Calculated properties

transition-state theory on optB88-vdW//r2SCAN+rVV10 gives the reaction Hf(NMe2)4 → Hf(NMe2)3* + NMe2* (Hf(NMe2)4 = tetrakis(dimethylamido)hafnium) at a full inhibitor layer of benzaldehyde (bound by benzaldehyde → C7H5O* + ½ H2; 2.5 per nm²), less one molecule per cell, on pristine Ru(0001) (surface cell area 1.57 nm², p = 10 Pa) (remark: not checked against measurements; the inhibitors move aside, over an unknown barrier; with estimated vibrations) a log10 of the rate constant from the adsorbed state in s⁻¹ at 250 °C of -0.6. RPBE//rev-vdW-DF2 predicts that the dissociation of MoOBr* into MoBr* and O* on the Si-terminated (112) surface of tetragonal MoSi2 precovered with 12.1 O atoms/nm² (supercell area of 1.24 nm²) (remark: the layer has a lower arrangement that the search missed; the barrier may be too high, as the path starts above the reactants' lowest state; the surface itself rearranges; the layer rearranges into a higher form than its reference, and a lower one may exist; may include a further rebuilding of the surface) has a ΔE_TS relative to the clean surface (gas-phase reference for both) of 3.44 eV. r²SCAN predicts that a Zn atom (bonded to 4 O; 3.87 Å from the defect) at interstitial H (charge -1; as H on metal; nearest metals Zn at 1.6 Å, Zn at 1.7 Å, Ga at 2.3 Å, Zn at 2.9 Å and Zn at 3.0 Å) in non-crystalline In–Ga–Zn oxide with [In]:[Ga]:[Zn] = 1:3:6 (remark: such values missed their lab check; a learned potential made the glass; usually not the lowest form at this charge) has a nuclear quadrupole coupling constant C_Q of ⁶⁷Zn of 19.1 MHz and a quadrupole asymmetry parameter η of 0.16. PBEsol + Landauer transport predicts that the Ag-containing symmetric tilt CSL boundary Σ13 (510)[001] in fcc-Cu (substitutional at Cu site, 1.02 solute atoms/nm²) (remark: the same calculation in r2SCAN missed its lab check on pure metals' clean boundaries; may not be converged) has an additional specific resistance due to the solute of 0.008 fΩ m², a resistance–area product (RA) of 0.119 fΩ m², a ⟨R⟩, average electron reflection probability of 11.9 % and an area-normalized Landauer conductance of 0.9976 ×10¹⁵ S/m². r2SCAN+rVV10 gives a free-standing rock-salt (Fm-3m) MgO(100) slab with 8 cation layers (-2% in-plane biaxial strain, unpassivated) (remark: not checked against measurements; the k-mesh can miss a band edge) a mean electron affinity χ of the two faces, referenced to the bulk conduction band minimum of -0.60 eV. scalar-relativistic r2SCAN predicts that a neutral K atom interacting with a neutral Kr atom in vacuum (lowest electronic state found, unrestricted calculation) has a N↑ − N↓ at 3.25 Å separation of 1 and a N↑ − N↓ at 3.5 Å separation of 1. r2SCAN on HSE06 geometries gives a pair made of a B-for-C substitution and a B-for-C substitution in 4H-carborundum [P63mc] (4H polytype, charge +1, spin 1/2, on the quasi-cubic site of C and the quasi-cubic site of C, about C1 symmetry, nucleus: B with 4 Si at 1.94 to 2.12 Å, part of the defect, 2.68 Å from the atom with the most spin) (remark: probably depends on the cell's size; in a test radical the isotropic part was over 25% off the all-electron value) an isotropic ¹¹B hyperfine coupling constant of 13.9 MHz and a ¹¹B anisotropic hyperfine constant b (A∥ = a + 2b) of 6.96 MHz. transition-state theory on r2SCAN+rVV10 gives the reaction C6H9* + H2 → hexyne + H* at a full inhibitor layer of 3-hexyne (bound by hexyne → C6H9* + ½ H2; 3.4 per nm²) on pristine W(110) (surface cell area 1.48 nm², p = 10 Pa) (remark: this method missed its lab check on layers' densities and losses) an Arrhenius desorption energy E_des of the gaseous product, T = 250 °C of 4.10 eV, a log10 of the prefactor of desorption of the gaseous product in s⁻¹ at 250 °C of 20.6 and a log10(k_des/s⁻¹) of the gaseous product at 250 °C of -18.9. RPBE//rev-vdW-DF2 predicts that the reaction CH3C(CH2)(CH3)NH2* → CH3C(CH2)2NH2* + H* on Mo/N-terminated β-Mo2N(001) has an activation energy from the adsorbed reactant of 0.97 eV. r2SCAN+rVV10//rev-vdW-DF2 gives solid Ti2(C6H15NSi)2(NMe2)4 (C6H15NSi has SMILES CC[Si]([N-2])(CC)CC) (molecular solid, space group: P21/c, formula units per primitive cell: 2) (remark: the same calculation in rev-vdW-DF2 missed its lab check on differences between like compounds; melting and decomposition are ignored) a log₁₀(P_sat/Pa) at 25 °C of -9.2, a log₁₀(P_sat/Pa) at 200 °C of 0.5, a log₁₀(P_sat/Pa) at 250 °C of 2.1, a log₁₀(P_sat/Pa) at 300 °C of 3.3 and a T_sub at a vapor pressure of 1 Torr of 525 K. HSE06 (relaxed in HSE06) gives oxygen interstitial in low-density a-InGaZnO4 with a density of 5.24 g cm⁻³ (at a site where it rests at charge 0 as a peroxide ion, with O bonded to Ga at 1.87 Å, Zn at 2.11 Å, and O bonded to Ga at 1.91 Å, In at 2.54 Å) (remark: a learned potential made the glass; not checked against measurements, and a related check on crystals missed; one site in one model) a transition level ε(2-/0) measured from the VBM of 1.17 eV. ωB97X-D3(BJ) predicts that the transition state of the gas-phase reaction MoH2Cp2 + SiH3NHSiH3 → MoH(N(SiH3)2)Cp2 + H2 (singlet path; second reactant: a molecular model of an imide bridge; surface modeled: silicon nitride) has a length of the forming H–H bond of 0.79 Å and a Mayer bond order of the forming H-H bond of 0.77. PBEsol ΔSCF on r2SCAN+rVV10 geometries predicts that a surface Co atom (bonded to 9 Co, and to Si and Cl of the adsorbate; 0.2 Å above the adsorbate-free surface's top heavy atom; one of 3 alike) beside reacted Si2Cl6 (split into Cl3Si2 (on Co) and 3 × Cl (on Co)) on bare Co(0001) (coverage 1.19 per nm²) (remark: its lab check passed, but had no case like this; other products may be lower; about the mean of a spin-split line) has a ΔE_B(Co 2p3/2) relative to the substrate line of -0.19 eV. rev-vdW-DF2//r2SCAN+rVV10 gives the removal of one surface atom as H2O(g) on hydroxylated m-HfO2(-111) (2.3 nm⁻² terminal OH, 2.3 nm⁻² bridging OH) with 6.1 nm⁻² adsorbed HF (1.31 nm² supercell) (remark: not checked against measurements; a rebuilt layer, which a real surface needn't reach; an upper bound) a ΔE_rem (minimum over sites found, any ligands supplied by the surface) of 0.69 eV. r2SCAN-D4//ωB97X-D3(BJ) predicts that the polar dissociation of an isolated Al(CF3)Cl2 molecule by electron impact to isomerized Al(CF3)Cl⁺ and Cl⁻ (remark: not checked against measurements) has a thermochemical onset at 0 K of 7.92 eV. ωB97X-D3(BJ) gives gaseous CrOF2⁻ (quartet, anion of: difluorooxochromium) a Hirshfeld charge on Cr of 0.45 e, a Hirshfeld charge on O of -0.59 e, a q_Hirshfeld per F atom of -0.43 e, a Hirshfeld spin population ρ_spin(Cr) of 2.92, a Hirshfeld spin population ρ_spin(O) of -0.03 and a Hirshfeld spin population ρ_spin of each F of 0.05. r2SCAN + spin-orbit coupling + Boltzmann transport with a constant mean free path predicts that pyrite-type copper ditelluride (r2SCAN lattice parameters and atomic positions) (remark: not checked against measurements) has an orbital magnetoresistance with the field perpendicular to the current (three-axis average, field × mean free path = 100 T nm) of 1.7 %, an orbital magnetoresistance with the field perpendicular to the current (three-axis average, field × mean free path = 1000 T nm) of 51 %, a relative resistivity change from orbital motion in a longitudinal magnetic field, averaged over three axes at Bℓ = 100 T nm of 0.61 % and a relative resistivity change from orbital motion in a longitudinal magnetic field, averaged over three axes at Bℓ = 1000 T nm of 7.8 %. transition-state theory on HSE06-D3(BJ)//r2SCAN+rVV10 gives the reaction N-H* + Ru(EtCp)2 → N-Ru(EtCp)* + EtCpH (Ru(EtCp)2 = bis(ethylcyclopentadienyl)ruthenium) at a full inhibitor layer of acetic acid (bound by AcOH + NH2* → C2H3O2* + NH3; 4.3 per nm²) on amorphous Si3N4 with 4.3×10¹⁴ cm⁻² NH2 and 4.3×10¹⁴ cm⁻² NH (surface cell area 1.16 nm², p = 10 Pa) (remark: not checked against measurements; a spectator ligand has slipped on or left its metal; its edge-sharing tetrahedra may be unusually reactive; one patch of a glass that a learned potential made; the slab has a lower form; with estimated vibrations) a base-10 logarithm of the per-site net rate in s⁻¹ at 150 °C, assuming no competing reactions of -31.1, a base-10 logarithm of the per-site net rate in s⁻¹ at 250 °C, assuming no competing reactions of -25.5 and a base-10 logarithm of the per-site net rate in s⁻¹ at 350 °C, assuming no competing reactions of -21.6. ωB97M-V//ωB97X-D3(BJ) predicts that the gas-phase dissociation Ni(MeCp)(allyl)⁺ (rearranged) → Ni(allyl)⁺ + MeCp (remark: not checked against measurements) has a ΔE_diss(0 K) of 3.82 eV. rev-vdW-DF2 on r2SCAN+rVV10 geometries gives one Xe atom in carbon-doped oxide (SiCOH) with one CH3 per Si (amorphous Si22C22O33H66 model) (energetically preferred site in one glass model, centered 2.66 Å from the nearest atom of the unperturbed network, closest approach Xe–H at 2.84 Å) (remark: not checked against measurements; the glass is a bond-switching model) a solution energy (relative to the free gas, negative if bound) of -0.08 eV. r2SCAN-D4//ωB97X-D3(BJ) predicts that the gas-phase DEA pathway from In(NH2)3 to the fragment anion NH2⁻ and its neutral counterpart In(NH2)2 (remark: not checked against measurements) has a thermochemical onset at 0 K of 2.22 eV. r²SCAN predicts that an O atom (bonded to 1 Ga and 2 Zn; 3.56 Å from the defect) at interstitial H (charge +1; as a hydroxyl; nearest metals Zn at 2.4 Å, Zn at 2.6 Å, Zn at 2.6 Å, Zn at 3.0 Å and Ga at 3.0 Å) in non-crystalline Ga-Zn oxide of metal composition Ga:Zn = 1:5 (remark: such values missed their lab check; a learned potential made the glass) has a ¹⁷O QCC (C_Q) of 5.10 MHz and a quadrupole asymmetry parameter η of 0.67. ωB97M-V without VV10//ωB97X-D3(BJ) gives gaseous AcOEt (name: ethyl acetate) a dipole moment of 2.06 D and a mean static electronic polarisability of 8.80 Å^3. r²SCAN gives a Cd-for-Al substitution in w-aluminium nitride (lowest-energy structure taken separately for each charge) (remark: not checked against measurements) a lowest eigenvalue of the elastic dipole tensor in charge state 0 (positive for lattice expansion) of 9.3 eV, a P_2 (q = 0), elastic dipole tensor eigenvalue with P_1 ≤ P_2 ≤ P_3 (positive for expansion) of 15.0 eV and a P_1 in the 0 charge state (elastic dipole principal values ordered P_1 ≥ P_2 ≥ P_3, positive for dilatation of the crystal) of 15.0 eV.